At the RPBE level, the (213) twin boundary in C11b WSi2 (remark: not checked against measurements) shows a work of separation of 3.68 J/m2.